Calculated properties

Q: What does r2SCAN meta-GGA give for SnZnMg2Sr (I4mm, No. 107)?
A: The imaginary part of the dielectric constant due to interband transitions at 3 eV is 11 and the imaginary part of the dielectric constant due to interband transitions at 5 eV is 4.5.

Task: estimate the r2SCAN meta-GGA result for MoNi4Pt3 (Immm).
Answer: formation energy from the elements -0.09 eV atom⁻¹